DFT results

CrRh2 [Cmcm], (010) surface, 20.5 Å film / DFT (PBEsol) / work function Φ 5.08 eV